crystal	space group	functional	remark	mean electron mass [electron masses]
monoclinic Ba4AsSbBr2	P2/m, monoclinic	r²SCAN+D4	doubtful	0.44
MgInAlO4	R3m	LDA	-	0.31
monoclinic Ba2SnPbO6	C2/m, monoclinic	r2SCAN	-	0.34
tetragonal MgGa2S4	P-42m, tetragonal	PBEsol	-	0.23
tetragonal Co2WSi3	P-4m2, tetragonal	MVS	-	0.58
orthorhombic GaAlPSb	Pmc21, orthorhombic	TASK	-	0.23
orthorhombic SrCaMgAs2	Cmc21, orthorhombic	PBEsol	-	0.31
Pt3S4O2	R3	HSE06+D3(BJ)	-	0.49
rhombohedral CdB2GeO6	R-3, rhombohedral	HLE16	-	0.60
rhombohedral K3ScCl6	R-3, rhombohedral	r2SCAN	doubtful	6.04
triclinic KGaSnSeS3	P1, triclinic	PBEsol	-	0.40
monoclinic Sc3In3AlGaN8	P2/m, monoclinic	PBEsol	-	0.25
monoclinic NaC2Se2	C2/m, monoclinic	TASK	doubtful	2.13
tetragonal CsRbCd2P2	P4mm, tetragonal	mTASK	-	0.26
Pb3CdTeS3	Pmmm	HSE06	-	0.21
monoclinic Ag2SCl6	C2/m, monoclinic	HISS	-	0.80